Computed values

## BaMg3SnBiF (P4/nmm)
r2SCAN results
volume per atom: 26.4 Å³/atom